- monoclinic ordered Cd₀.₆₂₅Zn₀.₃₇₅Se [Cm, monoclinic], neutral Znᵢ, 32-atom cell, from the pure elements: DFT-PBEsol defect formation enthalpy ΔHf 1.68 eV
- monoclinic HfTa₅C₅ [C2/m, monoclinic], neutral Bᵢ, 33-atom cell, from the pure elements: PET-OMat-S (machine-learned potential) defect formation enthalpy ΔHf -0.88 eV
- tetragonal ordered LaPd₂Ga₁.₅Al₀.₅ [P4̄m2, tetragonal], neutral Vac_Pd (site 3 of 3), 30-atom cell, from the pure elements: PET-OMAD-S (machine-learned potential) (remark: doubtful: it relaxed to a cell whose proportions differ from the given one's by over 8%) defect formation enthalpy ΔHf 1.79 eV
- Hf3Ti7Ga3Sb3 [P-62m], neutral Sb-on-Hf antisite, 32-atom cell, from the pure elements: DFT-PBEsol defect formation enthalpy ΔHf 2.33 eV
- rhombohedral ZrTa₃C₄ [R3̄m, rhombohedral], neutral Vac_Ta (site 2 of 2), 32-atom cell, from the pure elements: DFT-PBEsol defect formation enthalpy ΔHf 4.81 eV
- hexagonal W₂Ru₃Co₃ [P6̄m2, hexagonal], neutral W_Co, 24-atom cell, from the pure elements: mBEEF (remark: doubtful: it includes the strain energy of another functional's geometry) defect formation enthalpy ΔHf 0.58 eV
- Pb5S3SeTe [Imm2], neutral Se interstitial, 30-atom cell, from the pure elements: DFT-r2SCAN defect formation enthalpy ΔHf 1.14 eV
- tetragonal RhPt₁₂In₃ [P4/mmm, tetragonal], neutral Vac_Pt (site 3 of 5), 32-atom cell, from the pure elements: DFT-r2SCAN defect formation enthalpy ΔHf 1.02 eV
- hexagonal Ta₄Al₃ [P6/mmm, hexagonal], neutral Vac_Ta (15-fold site), 28-atom cell, Al-rich: r²SCAN+SOC (remark: doubtful: it includes the strain energy of another functional's geometry) defect formation enthalpy ΔHf 2.69 eV
- rhombohedral Be₂Zn₃Se₅ [R3m, rhombohedral], neutral Vac_Se (site 3 of 5), 40-atom cell, from the pure elements: DFT-HSE06 defect formation enthalpy ΔHf 3.75 eV
- cubic ordered Mg₀.₇₅Zn₀.₂₅O [P4̄3m, cubic], neutral Vac_Zn, 32-atom cell, from the pure elements: PBEsol+D3(BJ) (remark: doubtful: it includes the strain energy of another functional's geometry) defect formation enthalpy ΔHf 6.65 eV
- TiNbW2N4 [Pmm2], neutral W vacancy (site 1 of 2), 32-atom cell, from the pure elements: DFT (LDA) (remark: doubtful: it includes the strain energy of another functional's geometry) defect formation enthalpy ΔHf 0.91 eV